{"formula": "InScO3 (indium scandium oxide)", "sg": "R3c", "case": "(11-20) facet, 8.1 Å thick film", "xc": "r²SCAN", "remark": "doubtful: it includes the strain energy of another functional's geometry", "surface energy σ [J/m^2]": 1.6}
{"formula": "WSeTe", "sg": "P63mc", "case": "P substituting for Se, 1 in 8", "xc": "r²SCAN+D3(BJ)", "lattice parameter a [Å]": 3.422, "c-axis lattice parameter [Å]": 13.35, "⟨d⟩ from the doped site to its 3 NNs [Å]": 2.396, "change in average atomic volume [%]": -1.112}
{"formula": "V4C3N", "sg": "Pm-3m", "case": "neutral nitrogen monovacancy, 32-atom supercell", "xc": "GGA-PBEsol", "mean density of states in a window of roughly ±0.4 eV centred on E_F [states/eV per atom]": 0.588}
{"formula": "Li3TlTe2Se", "sg": "P4/mmm", "xc": "GGA-PBEsol", "density ρ [g/cm^3]": 4.762, "average nearest-neighbour interatomic distance [Å]": 2.843, "lattice parameter a [Å]": 5.873, "c-axis lattice parameter [Å]": 5.655, "average distance from Te to its 6 nearest neighbors [Å]": 2.900, "average distance from Se to its 6 nearest neighbors [Å]": 2.900}
{"formula": "intermetallic Cu3Al(100)", "sg": "Pmmn", "case": "4.2 Å thick film", "xc": "GGA-PBE", "mean density of states in a window of roughly ±0.2 eV centred on E_F [states/eV per atom]": 0.411}
{"formula": "B20 AuBe(001)", "case": "9.3 Å thick film", "xc": "RPBE", "remark": "doubtful: it includes the strain energy of another functional's geometry", "surface energy σ [J/m^2]": 1.2}
{"formula": "ordered Cd0.5Zn0.5Al2O4", "sg": "C2/m", "xc": "GGA-PBE", "density ρ [g/cm^3]": 4.732, "average nearest-neighbour interatomic distance [Å]": 1.887, "lattice parameter a [Å]": 10.10, "length of lattice vector b [Å]": 5.959, "c-axis lattice parameter [Å]": 5.802, "β (conventional cell) [deg]": 123.7}
{"formula": "ordered Hf0.5Zr0.5Mo1.5W0.5", "sg": "R3m", "xc": "optB88-vdW", "remark": "doubtful: it includes the strain energy of another functional's geometry", "enthalpy of formation [eV per atom]": -0.2}